formula & symmetry & functional & near-Fermi-level density of states (DOS, window half-width ≈ 0.4 eV) [states/eV per atom] & spin polarisation of the electronic states near the Fermi level [%] & largest local magnetic moment (spin contribution) [Bohr magnetons] \\
\hline
Ti$_2$Ir$_2$Co$_2$ZnIn & P$\bar{4}$m2 & DFT (LDA) & 0.598 & 16.72 & 0.446 \\